DFT results

| crystal | symmetry | system | functional | result | expt. |
|---|---|---|---|---|---|
| AlVO4 | I-4 | - | DFT-r2SCAN | D_calc 1.93 g/cc; decomposition energy ΔEd (compound minus competing phases) 39 meV atom⁻¹; cohesion energy 6.09 eV per atom | - |
| CaSO4·2H2O gypsum | - | - | evGW0 | theoretical band gap Eg 10.07 eV | - |
| FeGa2Se4 | I-4 | - | r²SCAN+rVV10 | mean atomic volume 23.9 Å3/atom | - |
| SrI2 | Fd-3m | - | DFT-HSE06 | theoretical smallest direct gap 4.85 eV | - |
| Cl | Cmce | no spin | DFT-PBE | D_calc 1.65 g/cc; cohesion energy 1.48 eV per atom | Cl (solid, Cmce): density = 2.09 g/cm³ (solidified gas), cohesive energy = 1.4 eV per atom (at melting point) |
| NaPb2O4 | Fd-3m | - | DFT-r2SCAN | formation enthalpy -1.17 eV per atom | - |
| antiperovskite Sc3AlC | - | - | DFT-r2SCAN | D_calc 3.16 g/cc; decomposition energy ΔEd (compound minus competing phases) -145 meV atom⁻¹; cohesion energy 5.35 eV per atom; DOS at the Fermi level 0.09 per eV per atom | - |
| TbAgZn | Pnma | - | DFT-PBE | shear modulus G 17.5 GPa; elastic modulus (E) 48 GPa | - |